First-principles data

When the (010) facet of orthorhombic PdGe (5.4 Å thick layer) is calculated with PBE (remark: doubtful: it includes the strain energy of another functional's geometry), the γ<sub>surf</sub> is 1.1 J/m2.
When the (11-20) surface of NiAl6 (space group R-3m) (5.6 Å film) is calculated with EAM (force field), the γ<sub>surf</sub> is 1.1 J/m2.
We ran PBE+D3(BJ) on the (100) facet of LaAgOS (space group No. 129) (16.4 Å thick layer) (remark: doubtful: it includes the strain energy of another functional's geometry) and found that its γ<sub>surf</sub> is 1.1 J/m2.
We ran PBE on the (101) facet of Ba-122 (BaFe<sub>2</sub>As<sub>2</sub>) (7.6 Å thick layer) (remark: doubtful) and found that its γ<sub>surf</sub> is 1.1 J/m2.
When the (11-20) facet of Ga<sub>5</sub>PAs<sub>4</sub> (space group No. 160) (6.0 Å thick layer) is calculated with PET-MAD-S 1.6 (machine-learned potential), the γ<sub>surf</sub> is 0.8 J/m2.
We ran PBE+U on the (001) facet of ZrTiO<sub>4</sub> (space group No. 13) (7.6 Å thick layer) and found that its γ<sub>surf</sub> is 1.1 J/m2.
We ran vdW-DF2 on the (110) facet of chalcopyrite AgGaSe<sub>2</sub> (space group No. 122) (8.4 Å thick layer) (remark: doubtful: it includes the strain energy of another functional's geometry) and found that its γ<sub>surf</sub> is 0.3 J/m2.
When the (010) surface of TaNbAl6 (space group C2/m) (9.6 Å film) is calculated with r2SCAN, the γ<sub>surf</sub> is 2.2 J/m2.
We ran PBEsol on the (10-10) facet of 2H-AlP (13.4 Å thick layer) and found that its γ<sub>surf</sub> is 0.9 J/m2.
We ran PW91 on the (001) facet of MgZr<sub>2</sub>O<sub>5</sub> (space group No. 63) (5.2 Å thick layer) (remark: doubtful: it includes the strain energy of another functional's geometry) and found that its γ<sub>surf</sub> is 1.5 J/m2.
We ran PBE on the (11-20) facet of Cu<sub>5</sub>Zn<sub>2</sub> (space group No. 166) (5.3 Å thick layer) and found that its γ<sub>surf</sub> is 1.3 J/m2.
In the lab, SiO2 (amorphous) shows a mean surface energy of 0.259 J/m² (296 K, surface in air, HF solution calorimetry). We ran PBEsol on the (100) facet of stishovite (SiO<sub>2</sub>) (space group No. 136) (10.6 Å thick layer) and found that its γ<sub>surf</sub> is 1.6 J/m2.
We ran PBE on the (0001) facet of Mn<sub>3</sub>Sn (space group No. 194) (8.6 Å thick layer) and found that its γ<sub>surf</sub> is 1.5 J/m2.
When the (11-20) facet of In<sub>2</sub>AsSb (space group No. 156) (9.0 Å thick layer) is calculated with revPBE+D3(BJ) (remark: doubtful: it includes the strain energy of another functional's geometry), the γ<sub>surf</sub> is 0.5 J/m2.
We ran PBEsol on the (010) facet of MnP-type PdSi (8.7 Å thick layer) (remark: doubtful: it includes the strain energy of another functional's geometry) and found that its γ<sub>surf</sub> is 1.5 J/m2.
We ran RPBE on the (001) facet of Fe<sub>2</sub>Pt<sub>3</sub>Ni (space group No. 10) (19.8 Å thick layer) (remark: doubtful: it includes the strain energy of another functional's geometry) and found that its γ<sub>surf</sub> is 1.6 J/m2.